Computed values

YZrPtPd (F-43m) by PBEsol → formation energy from the elements -0.85 eV per atom
monoclinic Pb3Zn2STe4 (Cm, monoclinic) by r2SCAN → formation energy from the elements -0.42 eV per atom
triclinic Mg3Hf4Zr2 (P-1, triclinic) by mBEEF → formation energy from the elements 0.04 eV per atom
orthorhombic copper antimony ditelluride (CuSbTe2) (Pnma, orthorhombic) by PET-OMAD-S (machine-learned potential) → formation energy from the elements -0.04 eV per atom
tetragonal Sc3PdAg2 (P4/mmm, tetragonal) by r2SCAN → formation energy from the elements -0.50 eV per atom
cubic La3CoSb (Pm-3m, cubic) by r²SCAN-L → formation energy from the elements -0.57 eV per atom
monoclinic Ba3In2As2P2 (C2, monoclinic) by r²SCAN+D4 → formation energy from the elements -1.04 eV per atom
hexagonal NbAuAl (P-6m2, hexagonal) by rev-vdW-DF2 → formation energy from the elements -0.28 eV per atom
rhombohedral In3B2NAs4 (R3m, rhombohedral) by r2SCAN → formation energy from the elements 0.14 eV per atom
trigonal Y3PdAg2 (P-3m1, trigonal) by LAK → formation energy from the elements -0.41 eV per atom
SnZn3SSe3 (Pmm2) by PET-MAD-S 1.6 (machine-learned potential) → formation energy from the elements -0.64 eV per atom
HfSn2PtS8 (C2/m) by PET-OMAD-S (machine-learned potential) → formation energy from the elements -0.68 eV per atom